DFT results

formula, case, functional, remark, vertical +1 → 0 transition level above the valence band maximum of orthorhombic HfO2 [eV], Franck-Condon shift in the final state of the +1 → 0 charge transition [eV], vertical 0 → +1 transition level above the valence band maximum of orthorhombic HfO2 [eV], Franck-Condon shift in the final state of the 0 → +1 charge transition [eV], configuration-coordinate difference ΔQ between the +1 and 0 charge states [amu^½ Å]
an O vacancy near the interface of orthorhombic HfO2(100) on amorphous SiO2, "3.0 Å into the orthorhombic HfO2 from interface 1, at a site bonded to 4 Hf", hybrid DFT (HSE06), one site in one model; this method missed its lab check, 5.27, 1.12, 2.95, 1.20, 4.1